Computed values

Compound	Symmetry	Theory	Computed band gap [eV]	lab value
NaHgNpCl₆	P312	DFT-HSE06	0.7	-
Y₆Sb₂Te₃Se	C2/m	DFT-HSE06	0.0	-
CsMn₂PuCl₈	R3̄	r2SCAN+U+rVV10	1.1	-
RbMnZrF₇	Cmcm	DFT-HSE06	6.0	-
BaPt₂As₂	P2₁/m	DFT-r2SCAN	0.0	-
Li6Mn5O10	Cm	r2SCAN+U	0.9	-
CsK₂I₃	Immm	DFT-HSE06	4.9	-
AcI₂Cl	Cmcm	DFT-HSE06	4.0	-
La₃Y₃MgS₈	R3̄m	DFT-HSE06	0.0	-
Mg2SnTa2O8	C2/c	DFT-HSE06	4.0	-
HfS₃	P2₁/m	DFT-HSE06	2.0	optical gap = 2.8 eV (ZrSe3 type, optical absorption)
AgSO₄	Pnma	DFT-HSE06	1.8	-
RbMgScBr₆	P3̄1c	DFT-HSE06	4.8	-
Rb₂PdTe₃O₁₂	R3̄m	DFT-HSE06	3.0	-
LaRh₂Al₃	Cmcm	DFT-r2SCAN	0.0	-
LiCmOSe	P4/nmm	DFT-HSE06	3.4	-
RbLaSiSe4	P21	DFT-HSE06	3.0	-
Ti₃Ni₄Sb₄	I4̄2m	DFT-HSE06	0.8	-
Ca₂SbAt	R3̄m	DFT-HSE06	1.8	-
La₄NbN₅	I4	DFT-HSE06	0.0	-
C₉H₁₅ClN₂O₃	P2₁	DFT-HSE06	4.7	-
Ba2SrS3	P-3m1	DFT-HSE06	3.1	-
Bi2MnTeO8	Cmmm	DFT-HSE06	0.0	-
Sr₆Au₅Sb	Immm	DFT-r2SCAN	0.0	-